{"formula": "a Si vacancy near the interface of SiO2 on the polar faces of 4H-SiC", "case": "3.2 Å into the 4H-SiC from interface 1, the Si face, (0001), of 4H-SiC against SiO2, at a site bonded to 4 C", "xc": "TASK", "remark": "one site in one model; the same calculation in HSE06 missed its lab check", "transition level above valence band of 4H-SiC (-1/-2) [eV]": 1.68, "transition level above valence band of 4H-SiC (-2/-3) [eV]": 2.40, "transition level above valence band of 4H-SiC (-3/-4) [eV]": 2.94}